Calculated properties

| Formula | Symmetry | Method | Remark | Result |
|---|---|---|---|---|
| AgCuV2O4 | P-6m2 | PBEsol+DMFT | - | long-time d-shell moment in the paramagnet (maximum over sites) 0.764 Bohr magnetons; largest instantaneous d-electron local moment 1.785 Bohr magnetons; ratio of the quasiparticle effective mass to the band mass 1.988 |
| HfPtZnCu | I-4m2 | DFT (PBEsol) | - | atomic volume 15.1 Å³ per atom |
| TiV2MoO6 | R3 | r2SCAN meta-GGA | doubtful; without LO-TO splitting | highest optical phonon frequency at Γ 629 cm^-1 |
| CaYZn4 | F-43m | TPSS | doubtful: it includes the strain energy of another functional's geometry | formation enthalpy -0.28 eV atom⁻¹ |